{"formula": "K2Na2OSe", "sg": "P4mm", "case": "-0.8% biaxial strain in the (100) plane", "xc": "r²SCAN", "frequency of the lowest Γ-point optical mode (negative values denote imaginary frequencies) [cm-1]": -34.32, "relative permittivity εr (electronic contribution, averaged over directions)": 3.369, "orientationally averaged refractive index in the long-wavelength limit": 1.835}
{"formula": "RbZnAs", "sg": "P63/mmc", "xc": "GGA-PBEsol", "frequency of the lowest Γ-point optical mode (negative values denote imaginary frequencies) [cm-1]": 44.75}
{"formula": "CeSnO4", "sg": "P4/mmm", "case": "-4.5% biaxial strain in the (001) plane, other dimensions held", "xc": "rev-vdW-DF2", "frequency of the lowest Γ-point optical mode (negative values denote imaginary frequencies) [cm-1]": -265.5}
{"formula": "MgTaZn", "sg": "P4/nmm", "xc": "MACE-MPA-0 (machine-learned potential)", "frequency of the lowest Γ-point optical mode (negative values denote imaginary frequencies) [cm-1]": 25.13}
{"formula": "RbBiO2", "sg": "C2/c", "xc": "HSE", "calculated VBM–CBM gap [eV]": 3.02}
{"formula": "GaAlN2", "sg": "R3m", "case": "+2% biaxial strain in the (10-10) plane, other dimensions held", "xc": "optB88-vdW", "calculated VBM–CBM gap [eV]": 2.29}
{"formula": "Sn3Ge3Se2Te4", "sg": "Cm", "case": "at 1.5 GPa", "xc": "r2SCAN+rVV10", "remark": "without LO-TO splitting", "maximum zone-center phonon frequency (no LO-TO splitting) [cm-1]": 173}
{"formula": "La2ZnCd3", "sg": "P-6m2", "xc": "GGA-PBEsol", "bulk modulus B [GPa]": 54}